First-principles data

[TASK] ordered In0.5Ga0.5S (R3m): calculated TASK lowest direct band gap minus fundamental band gap = 0.00 eV
[r²SCAN] Cs2Cd5SnSe8 (C2/c): crystal density = 4.99 g/cm³, ΔE vs. competing phases = -4 meV atom⁻¹, crystal binding energy relative to isolated atoms = 2.79 eV/atom
[r²SCAN] CdIn2Sn (P4/mmm): crystal density = 7.47 g/cm³, crystal binding energy relative to isolated atoms = 2.20 eV/atom, density of states at the Fermi level = 0.44 per eV per atom
[an optimally tuned hybrid (PBE-based)] PbAl2S4 (Cccm): tuned fraction of short-range exact exchange = 30.3 %, quadratic spread of the Wannier function used to tune the functional = 3.17 Å²
[strained cells' stresses (r²SCAN+rVV10)] ordered SnTe0.5Se0.5 (P21/m), temperature: 900, carriers: electrons, doping: 19: longitudinal elastic stiffness given to AMSET = 51 GPa
[phonons at Γ and the response to a field (r²SCAN+rVV10)] stannous telluride (Pnma), temperature: 600, bands: hse06, carriers: electrons, doping: 19: ε_static as supplied to AMSET = 38.1, effective phonon energy for polar optical scattering = 17 meV
[r²SCAN] MoGaAl4 (P6322), spin-orbit: if heavy: r2SCAN square-wire resistivity ρ (w = 8 nm, T = 300 K, any SOC correction included) = 33.8 micro-ohm cm
[AMSET without the carriers' screening of phonons (r²SCAN's bands fitted to HSE06's, with spin-orbit coupling)] CdAlSbSe (R3m), temperature: 600, bands: hse06, carriers: holes, doping: 19: Seebeck coefficient calculated with AMSET at 600 K and a hole concentration of 10¹⁹ cm⁻³ = 280 μV K⁻¹, peak thermoelectric power factor (PF) for holes calculated with AMSET at 600 K = 8.0 μW/(cm K²), peak thermoelectric power factor (PF) for holes along the most favorable axis calculated with AMSET at 600 K = 11.4 μW/(cm K²), p-type power factor anisotropy at 600 K (AMSET, best-axis peak over worst-axis value at the same doping) = 10.1, p-type zT_max at 600 K for an assumed κ_lat = 0.37